First-principles data

Q: What does HSE06 give for N on O's site next to interstitial F in monoclinic HfO2 [P21/c] (charge -1, spin 1/2, on the O site with 3 Hf at a mean 2.08 Å, about C1 symmetry, nucleus: Hf with 7 O at 2.05 to 2.31 Å and 1 F at 2.20 Å, 4.19 Å from the atom with the most spin) (remark: this charge is never the stable one; the isotropic part lacks core polarization)?
A: The ¹⁷⁷Hf HFC principal value A_ii (lowest in magnitude) is 4.27 MHz, the intermediate-magnitude principal value of the ¹⁷⁷Hf hyperfine tensor is 4.43 MHz and the ¹⁷⁷Hf principal hyperfine coupling constant (largest in magnitude) is 6.63 MHz.